compound & symmetry & method & result \\
\hline
thallium cadmium triiodide & Pnma & r²SCAN+rVV10 & conduction-band density-of-states effective mass 1.5 m_e; conduction-band effective DOS at room temperature 4.5e+19 cm⁻³; energy separation between the two lowest conduction bands 0.00 eV; m$_h$ 1.0 m_e; hole density-of-states effective mass 1.6 m_e; effective density of states in the valence band at room temperature 5.2e+19 cm⁻³ \\
ZrNiAs & P$\bar{6}$m2 & DFT (r2SCAN) & E$_{form}$ -0.96 eV per atom \\
Sc$_2$HfZrO & P4/mmm & DFT (r2SCAN) & V$_{zz}$(O) 2.37 ×10²¹ V/m²; asymmetry parameter η of the O EFG tensor 0.00; unsigned quadrupole coupling constant (QCC) of O 1.47 MHz; highest zero-field quadrupole resonance frequency of the O nuclei 0.440 MHz \\
CaCu$_2$GaAl & Imm2 & DFT (r2SCAN) & unsigned quadrupole coupling constant (QCC) of Ga 16.2 MHz; highest zero-field quadrupole resonance frequency of the Ga nuclei 8.28 MHz; V$_{zz}$(Al) -0.83 ×10²¹ V/m²; asymmetry parameter η of the Al EFG tensor 0.95; unsigned quadrupole coupling constant (QCC) of Al 2.94 MHz; highest zero-field quadrupole resonance frequency of the Al nuclei 0.784 MHz \\